At the r²SCAN+D3(BJ) level, Al2Te2ClBr [#8] shows an electron band mass of 0.35 m_0.
At the GGA-PBEsol level, Mg2Sn2HgTe5 [#1] (lattice parameters set to Cd2Sn2HgTe5 values) shows an average nearest-neighbor distance of 2.983 angstrom and an avg. NN distance at the Mg site (6 neighbors) of 3.005 angstrom.
At the GGA-PBEsol level, Pd5Cu3 [P4/mmm] (on the lattice of Au5Cu3) shows a bulk modulus B0 of 103 GPa.
According to r²SCAN, InGa4As4Sb [#8] has a cell volume per atom of 25.0 Å³/atom.